GGA-PBE gives Sc3Al [P63/mmc] a cell volume per atom of 21.7 Å3/atom.
GGA-PBEsol predicts that HfVSe4 [R-3m, No. 166] has a theoretical density of 7.313 g/cm^3, a nearest-neighbor distance averaged over all atoms of 2.658 angstrom, a length of lattice vector a of 4.363 angstrom, a c-axis length of 22.53 angstrom and an avg. 1NN shell distance (Se site) of 2.867 angstrom.